crystal; system; functional; remark; result
clean Ir(111); ordered monolayer of the phosphonic acid C7H9O3P (R-PO(OH)2 → RPO3H* + ½ H2, R = benzyl), 5.24 molecules per nm², 2 per cell; r²SCAN+rVV10 on rev-vdW-DF2 geometries; "not checked against measurements; a thicker slab probably binds a little more strongly"; per-molecule reaction energy ΔE_r (from the uncoated surface and gaseous reactant, ΔE_r < 0 favorable) -1.62 eV
clean Ru(10-10); ordered monolayer of the phosphonic acid C4H11O3P (R-PO(OH)2 → RPO3H* + ½ H2, R = butyl), 3.49 molecules per nm², 2 per cell; BEEF-vdW on rev-vdW-DF2 geometries; not checked against measurements; "per-molecule reaction energy ΔE_r (from the uncoated surface and gaseous reactant, ΔE_r < 0 favorable) -2.17 eV; φ (uncoated substrate) 4.96 eV"
clean α-Al2O3(1-102) surface; ordered monolayer of the sulfonic acid C10H5F17O3S (R-SO3H → RSO3* + H*, R = 1H,1H,2H,2H-perfluorodecyl, H* on a surface anion), 3.08 molecules per nm², 3 per cell; r²SCAN+rVV10 on rev-vdW-DF2 geometries; not checked against measurements; per-molecule reaction energy ΔE_r (from the uncoated surface and gaseous reactant, ΔE_r < 0 favorable) -4.39 eV
bare tetragonal SrTiO3(001), SrO-ended; ordered monolayer of the sulfonic acid C12H26O3S (R-SO3H → RSO3* + H*, R = dodecyl, H* on a surface anion), 3.3 molecules per nm², 1 per cell; BEEF-vdW on rev-vdW-DF2 geometries; not checked against measurements; per-molecule reaction energy ΔE_r (from the uncoated surface and gaseous reactant, ΔE_r < 0 favorable) -3.47 eV
clean Al(111); ordered monolayer of the alkyne C14H26 (R-C≡CH → RCC* + ½ H2, R = dodecyl), 4.15 molecules per nm², 2 per cell; r²SCAN+rVV10 on rev-vdW-DF2 geometries; "not checked against measurements; a thicker slab binds a little more weakly"; per-molecule reaction energy ΔE_r (from the uncoated surface and gaseous reactant, ΔE_r < 0 favorable) -1.43 eV
bare monoclinic ZrO2(001); ordered monolayer of the phosphonic acid C8H19O3P (R-PO(OH)2 → RPO3H* + H*, R = octyl, H* on a surface anion), 2.48 molecules per nm², 2 per cell; r²SCAN+rVV10 on rev-vdW-DF2 geometries; "not checked against measurements; the surface may rebuild to a lower form; protons moved, so the layer isn't quite the equation's product; includes a rearrangement of the surface"; per-molecule reaction energy ΔE_r (from the uncoated surface and gaseous reactant, ΔE_r < 0 favorable) -4.53 eV
bare θ-TaN(0001), ending in Ta; ordered monolayer of the amine C6H7N (R-NH2 → RNH2*, R = phenyl), 3.84 molecules per nm², 2 per cell; BEEF-vdW on rev-vdW-DF2 geometries; "not checked against measurements; the uncoated surface has a lower, rebuilt form; a ring has leant over, and binds through its carbons"; per-molecule reaction energy ΔE_r (from the uncoated surface and gaseous reactant, ΔE_r < 0 favorable) -1.50 eV
clean Au(111); ordered monolayer of the amine C8H19N (R-NH2 → RNH2*, R = octyl), 4.58 molecules per nm², 1 per cell; rev-vdW-DF2; "not checked against measurements; without the herringbone reconstruction"; "per-molecule reaction energy ΔE_r (from the uncoated surface and gaseous reactant, ΔE_r < 0 favorable) -1.08 eV; reaction energy per unit area relative to the uncoated surface and gas-phase molecules (negative = favorable) -4.9 eV/nm²; φ (uncoated substrate) 5.44 eV"
bare wurtzite ZnO(10-10); ordered monolayer of the amine C4H11N (R-NH2 → RNH2*, R = butyl), 2.98 molecules per nm², 1 per cell; BEEF-vdW on rev-vdW-DF2 geometries; not checked against measurements; per-molecule reaction energy ΔE_r (from the uncoated surface and gaseous reactant, ΔE_r < 0 favorable) -1.38 eV
clean Ni(111); ordered monolayer of the carboxylic acid C13H23F3O2 (R-COOH → RCOO* + ½ H2, R = 12,12,12-trifluorododecyl), 3.21 molecules per nm², 1 per cell; rev-vdW-DF2; not checked against measurements; "per-molecule reaction energy ΔE_r (from the uncoated surface and gaseous reactant, ΔE_r < 0 favorable) -1.77 eV; reaction energy per unit area relative to the uncoated surface and gas-phase molecules (negative = favorable) -5.7 eV/nm²; φ (uncoated substrate) 5.38 eV"
clean rutile TiO2(110); ordered monolayer of the thiol C6H6S (R-SH → RS* + H*, R = phenyl, H* on a surface anion), 3.49 molecules per nm², 2 per cell; optB88-vdW on rev-vdW-DF2 geometries; "not checked against measurements; sensitive to the slab's thickness; protons moved, so the layer isn't quite the equation's product"; per-molecule reaction energy ΔE_r (from the uncoated surface and gaseous reactant, ΔE_r < 0 favorable) -1.25 eV
bare (10-10)-oriented GaN surface; ordered monolayer of the carboxylic acid C13H26O2 (R-COOH → RCOO* + H*, R = dodecyl, H* on a surface anion), 4.06 molecules per nm², 2 per cell; r²SCAN+rVV10 on rev-vdW-DF2 geometries; not checked against measurements; per-molecule reaction energy ΔE_r (from the uncoated surface and gaseous reactant, ΔE_r < 0 favorable) -4.21 eV
bare Nb(110); ordered monolayer of the amine C4H11N (R-NH2 → RNH2*, R = butyl), 4.34 molecules per nm², 1 per cell; rev-vdW-DF2; not checked against measurements; "per-molecule reaction energy ΔE_r (from the uncoated surface and gaseous reactant, ΔE_r < 0 favorable) -1.21 eV; reaction energy per unit area relative to the uncoated surface and gas-phase molecules (negative = favorable) -5.3 eV/nm²; φ (uncoated substrate) 4.68 eV"
bare Cu(110); ordered monolayer of the carboxylic acid C19H38O2 (R-COOH → RCOO* + ½ H2, R = octadecyl), 4.46 molecules per nm², 2 per cell; optB88-vdW on rev-vdW-DF2 geometries; "not checked against measurements; a thicker slab binds a little more weakly"; per-molecule reaction energy ΔE_r (from the uncoated surface and gaseous reactant, ΔE_r < 0 favorable) -3.36 eV
bare (110)-oriented RuAl surface; ordered monolayer of the carboxylic acid C12H22O2 (R-COOH → RCOO* + ½ H2, R = undec-10-enyl), 3.19 molecules per nm², 2 per cell; r²SCAN+rVV10 on rev-vdW-DF2 geometries; "not checked against measurements; r2SCAN+rVV10's magnetism here may be an artefact"; "per-molecule reaction energy ΔE_r (from the uncoated surface and gaseous reactant, ΔE_r < 0 favorable) -2.14 eV; φ (uncoated substrate) 4.81 eV"
clean Ta(110); ordered monolayer of the sulfonic acid C12H26O3S (R-SO3H → RSO3* + ½ H2, R = dodecyl), 4.35 molecules per nm², 1 per cell; optB88-vdW on rev-vdW-DF2 geometries; not checked against measurements; per-molecule reaction energy ΔE_r (from the uncoated surface and gaseous reactant, ΔE_r < 0 favorable) -3.90 eV
bare rutile GeO2(110); ordered monolayer of the sulfonic acid C12H26O3S (R-SO3H → RSO3* + H*, R = dodecyl, H* on a surface anion), 3.74 molecules per nm², 2 per cell; BEEF-vdW on rev-vdW-DF2 geometries; "not checked against measurements; sensitive to the slab's thickness"; per-molecule reaction energy ΔE_r (from the uncoated surface and gaseous reactant, ΔE_r < 0 favorable) -2.17 eV
bare (100)-oriented MgO surface; ordered monolayer of the sulfonic acid C4H10O3S (R-SO3H → RSO3* + H*, R = butyl, H* on a surface anion), 4.55 molecules per nm², 2 per cell; BEEF-vdW on rev-vdW-DF2 geometries; not checked against measurements; per-molecule reaction energy ΔE_r (from the uncoated surface and gaseous reactant, ΔE_r < 0 favorable) -1.82 eV
bare β-Ga2O3(010); ordered monolayer of the thiol C8H18S (R-SH → RS* + H*, R = octyl, H* on a surface anion), 1.46 molecules per nm², 1 per cell; rev-vdW-DF2; "not checked against measurements; the uncoated surface has a lower, rebuilt form"; "per-molecule reaction energy ΔE_r (from the uncoated surface and gaseous reactant, ΔE_r < 0 favorable) -3.41 eV; reaction energy per unit area relative to the uncoated surface and gas-phase molecules (negative = favorable) -5.0 eV/nm²"
bare Rh(111); ordered monolayer of the carboxylic acid C7HF5O2 (R-COOH → RCOO* + ½ H2, R = pentafluorophenyl), 4.02 molecules per nm², 2 per cell; r²SCAN+rVV10 on rev-vdW-DF2 geometries; not checked against measurements; "per-molecule reaction energy ΔE_r (from the uncoated surface and gaseous reactant, ΔE_r < 0 favorable) -1.70 eV; φ (uncoated substrate) 5.25 eV"
bare (110)-oriented RuO2 surface; ordered monolayer of the sulfonic acid C4H10O3S (R-SO3H → RSO3* + H*, R = butyl, H* on a surface anion), 2.55 molecules per nm², 1 per cell; optB88-vdW on rev-vdW-DF2 geometries; "not checked against measurements; r2SCAN+rVV10's magnetism here may be an artefact; without spin, though the layer may be magnetic"; per-molecule reaction energy ΔE_r (from the uncoated surface and gaseous reactant, ΔE_r < 0 favorable) -3.65 eV
clean W(110); ordered monolayer of the phosphonic acid C11H23O3P (R-PO(OH)2 → RPO3H* + ½ H2, R = undec-10-enyl), 4.72 molecules per nm², 1 per cell; r²SCAN+rVV10 on rev-vdW-DF2 geometries; not checked against measurements; "per-molecule reaction energy ΔE_r (from the uncoated surface and gaseous reactant, ΔE_r < 0 favorable) -3.95 eV; φ (uncoated substrate) 5.02 eV"